First-principles data

DD-PBE0 on HSE06 geometries gives a nearest-neighbor Li_Zn–N_O pair in zinc(II) oxide (charge -1, spin 1/2, about C3v symmetry) a total spin population on the Li atoms of 0.04 electrons, a total spin population on the N atoms of 0.84 electrons, a total spin population on the O atoms of 0.08 electrons and a total spin population on the Zn atoms of 0.04 electrons.